PBEsol run on ilmenite LiNbO3, neutral Nb antisite on the Li site (Nb_Li), 40-atom cell finished: total magnetization of the cell = 1.994 Bohr magnetons
SevenNet-l3i5 (machine-learned potential) run on AuO2 (space group I41/amd), (001) surface, 4.7 Å film finished: E_surf = 1.03 J m-2
r²SCAN run on AlInSb2(11-20) surface (space group P3m1), 6.7 Å film finished: E_surf = 0.49 J m-2
rev-vdW-DF2 run on WMoO6 (space group Amm2), sheet, 2 layers finished: mean nearest-neighbor separation = 1.810 Å, vertical distance between the top and bottom atoms = 13.64 Å, average spacing between neighboring layers = 7.254 Å
LDA run on SSn3Te2(10-10) surface (space group P-3m1), 7.5 Å film (remark: doubtful: it includes the strain energy of another functional's geometry) finished: E_surf = 0.45 J m-2
PET-MAD-S 1.6 (machine-learned potential) run on NbSiC2 (space group P3m1), N substituting for C (site 1 of 6), 1 in 18 finished: substitution energy E_sub = -1.13 eV
PBE+D3(BJ) run on MoS3SeW (space group P3m1), neutral S antisite on the Mo site (S_Mo), 24-atom cell (remark: doubtful) finished: total magnetization of the cell = 0.128 Bohr magnetons, maximum local spin moment = 0.014 Bohr magnetons
PBEsol run on Be4CdS3Se2 (space group R3m), neutral Be antisite on the S site (Be_S) (site 1 of 3), 40-atom cell (remark: doubtful) finished: total magnetization of the cell = 2 Bohr magnetons
WC run on B2 CoSi finished: total magnetic moment per atom = 0.26 μB/atom
LDA run on Ga2AlSbAs2 (space group P3m1), (11-20) surface, 8.3 Å film (remark: doubtful: it includes the strain energy of another functional's geometry) finished: E_surf = 0.69 J m-2
PBEsol run on NiAl (space group R-3m), (11-20) surface, 8.1 Å film finished: mean nearest-neighbor separation = 2.432 Å, slab thickness d between the centres of the outermost atoms = 6.901 Å, minimum interatomic distance = 2.339 Å
r²SCAN run on AlN5Sc4(010) surface (space group Immm), 4.4 Å film finished: calculated band-gap energy = 1.20 eV
r²SCAN+SOC run on Al3Th (space group P63/mmc), neutral Al vacancy (V_Al), 24-atom cell finished: near-Fermi-level density of states (DOS, window half-width ≈ 0.4 eV) = 0.413 states/eV per atom
PET-OMat-S+D3(BJ) (machine-learned potential) run on S4Se2Te4W5 (space group Cm) finished: heat of formation = -0.50 eV per atom
r²SCAN run on Pb2STe (space group R-3m), (11-20) surface, 6.5 Å film finished: calculated band-gap energy = 0.00 eV
PBEsol run on COSSi2 (space group Cc) finished: a-axis lattice constant = 9.310 Å, lattice constant b = 6.171 Å, cell parameter along the c axis = 5.449 Å